Task: estimate the DFT (PBEsol) result for monoclinic ordered SnS0.75Te0.25 in No. 15.
Answer: ΔEf -0.39 eV/atom

Task: estimate the LAK result for rhombohedral NaFeO3 in No. 148 (remark: doubtful: it includes the strain energy of another functional's geometry).
Answer: ΔEf -1.53 eV/atom

Task: estimate the MACE-MPA-0 (machine-learned potential) result for tetragonal Ti4CuAl in No. 123.
Answer: ΔEf -0.19 eV/atom

Q: What does rSCAN give for tetragonal ordered K0.6Na0.4Br in No. 139 (remark: doubtful: it includes the strain energy of another functional's geometry)?
A: The ΔEf is -1.94 eV/atom.

Task: estimate the DFT (r2SCAN) result for rhombohedral Ti3MoSi4C8 in No. 160.
Answer: ΔEf -0.14 eV/atom

Task: estimate the OFR2 result for hexagonal LaCdGa in No. 194 (remark: doubtful: it includes the strain energy of another functional's geometry).
Answer: ΔEf -0.54 eV/atom

Q: What does r2SCAN+rVV10 give for orthorhombic Ge2Te in No. 63?
A: The ΔEf is 0.00 eV/atom.

Task: estimate the PET-OMat-S (machine-learned potential) result for rhombohedral Na2CdSnCl6 in No. 146.
Answer: ΔEf -1.52 eV/atom

Task: estimate the DFT (PBEsol) result for orthorhombic Ta2TiMo9 in No. 71.
Answer: ΔEf -0.14 eV/atom

Q: What does DFT (PBEsol) give for PbGeSi3 in C2/m?
A: The ΔEf is 0.19 eV/atom.

Q: What does DFT (r2SCAN) give for hexagonal MgAu5 in No. 189?
A: The ΔEf is -0.27 eV/atom.

Task: estimate the DFT (PBEsol) result for Ru5Ir in P4/mmm.
Answer: ΔEf 0.06 eV/atom

Q: What does DFT (PBEsol) give for hexagonal MgAuP in No. 194?
A: The ΔEf is -0.32 eV/atom.

Task: estimate the hybrid DFT (HSE06) result for tetragonal Hf2Zr2O in No. 123 (remark: doubtful: it includes the strain energy of another functional's geometry).
Answer: ΔEf -1.13 eV/atom

Task: estimate the DFT (PBEsol) result for rhombohedral VPt2Al4 in No. 166 (remark: not the ground state).
Answer: ΔEf -0.78 eV/atom

Q: What does PET-OMat-S (machine-learned potential) give for tetragonal CrInAl2 in No. 139?
A: The ΔEf is 0.12 eV/atom.

Task: estimate the HSE06+D3(BJ) result for orthorhombic ScInS3 in No. 36 (remark: doubtful: it includes the strain energy of another functional's geometry).
Answer: ΔEf -1.50 eV/atom

Q: What does DFT (r2SCAN) give for monoclinic MgZnHg4Se6 in No. 8?
A: The ΔEf is -0.53 eV/atom.

Task: estimate the N12 result for orthorhombic AgCuHgGeSe4 in No. 40 (remark: doubtful: it includes the strain energy of another functional's geometry).
Answer: ΔEf -0.12 eV/atom

Task: estimate the DFT (PBEsol) result for tetragonal TiVO4 in No. 119.
Answer: ΔEf -2.69 eV/atom

Q: What does LAK give for hexagonal Nb5Ta in No. 189 (remark: doubtful: it includes the strain energy of another functional's geometry)?
A: The ΔEf is 0.34 eV/atom.

Task: estimate the DFT (PBEsol) result for cubic ordered BaTe0.75S0.25 in No. 221.
Answer: ΔEf -1.81 eV/atom

Q: What does DFT (PBEsol) give for orthorhombic Ga2AlN3 in No. 20?
A: The ΔEf is -0.91 eV/atom.

Task: estimate the DFT-LDA result for orthorhombic Sn5ZnSe5Te in No. 25.
Answer: ΔEf -0.39 eV/atom

Task: estimate the MACE-MPA-0 (machine-learned potential) result for Ta11Mn in Cmmm.
Answer: ΔEf -0.01 eV/atom

Task: estimate the hybrid DFT (HSE06) result for tetragonal Ba2OsN2 in No. 139 (remark: doubtful: it includes the strain energy of another functional's geometry).
Answer: ΔEf -0.48 eV/atom

Q: What does PET-MAD-S 1.6 (machine-learned potential) give for WSi4C5 in P3m1?
A: The ΔEf is -0.11 eV/atom.

Task: estimate the SevenNet-0 (machine-learned potential) result for rhombohedral TiRuCN in No. 160.
Answer: ΔEf -0.51 eV/atom

Task: estimate the LAK result for rhombohedral TaNb5P6 in No. 146 (remark: doubtful: it includes the strain energy of another functional's geometry).
Answer: ΔEf -0.25 eV/atom

Task: estimate the DFT (r2SCAN) result for tetragonal ordered Hg0.4Mg0.6S0.8Se0.2 in No. 119.
Answer: ΔEf -1.03 eV/atom

Task: estimate the DFT (r2SCAN) result for orthorhombic ordered Ga0.5Al0.5N in No. 25.
Answer: ΔEf -1.17 eV/atom

Q: What does rev-vdW-DF2 give for β-V2O5 in No. 11?
A: The ΔEf is -2.44 eV/atom.
When V2O5 (Pmmn) is measured, the formation enthalpy is -370.6 kcal/mol (298.15 K).